First-principles data

At the r²SCAN+rVV10 level, RuCpEt(CO)2 adsorbed on bare β-Mo2N(001) (coverage 0.69 × 10¹⁴ cm⁻², molecular state) (remark: partly dissociated, with a bond stretched by over 18%; the surface is metastable, as it has a lower form) shows a work function change on adsorption of 0.15 eV.

According to LAK on r²SCAN geometries, a Ga atom (bonded to 4 O at 1.83 to 1.90 Å) in In-Ga-Zn oxide (amorphous, 3:2:1 metal atomic ratio) (defect-free, melt-quenched sample 4) (remark: such values missed their lab check; a learned potential made the glass) has a quadrupole coupling C_Q of ⁷¹Ga of 16.2 MHz.